DFT results

- Ta2WMo in Fm-3m, neutral W-on-Ta antisite, 32-atom cell, from the pure elements: DFT-HSE06 (remark: doubtful: it includes the strain energy of another functional's geometry) defect formation energy 0.07 eV
- MgPt4NiPd3 in Fmm2: DFT-PBEsol DOS within ~0.4 eV of EF 1.161 states/eV per atom, spin polarization near the Fermi level -8.91 %, Voigt–Reuss–Hill shear modulus 80.63 GPa, E_VRH 214.5 GPa, highest Γ-point phonon frequency of the simulation cell 315.9 cm-1, largest local spin magnetic moment μ_spin 0.363 μB
- monoclinic GaIn2ScN4 in No. 8, (010)-oriented surface, 6.4 Å slab: HISS theoretical E_gap 1.29 eV
- tetragonal Ru4WV5 in No. 123, (101)-oriented surface, 11.7 Å slab: MVS electron work function 4.06 eV
- monoclinic Ti2V2O7 in No. 12, Al at the Ti position (Al(Ti)), sublattice concentration 1/6: DFT-r2SCAN a 6.135 angstrom, lattice parameter b 8.491 angstrom, unit-cell edge length c 5.073 angstrom, average bond length at the dopant site (5 nearest neighbors) 1.837 angstrom, ΔV_atom/V_atom -1.270 %
- Mn4CoNi15 in P4/mmm, Cu substituting for Mn (site 1 of 2), 25% Cu: DFT-HSE06 DOS within ~0.4 eV of EF 0.323 states/eV per atom, spin polarization near the Fermi level -30.73 %, total magnetization of the cell 24.02 μB, largest local spin magnetic moment μ_spin 3.905 μB
- orthorhombic Al4Ru2Co4WTi in No. 25: PET-OMat-S (machine-learned potential) formation energy -0.49 eV/atom
- Ni3GeSi, slab cut parallel to the (11-20) plane, approximately 8 Å thick, indexed in the unit cell of the ordered structure: DFT-r2SCAN DOS within ~0.2 eV of EF 0.501 states/eV per atom